First-principles data

Compound  Symmetry  Method  Result
BaNiRuAs₂  No. 119  r2SCAN  formation energy -0.74 eV/atom
NiGaO(PO₄)  No. 12  r2SCAN  crystallographic density Dx 4.26 g/cm3; cohesive energy 5.15 eV/atom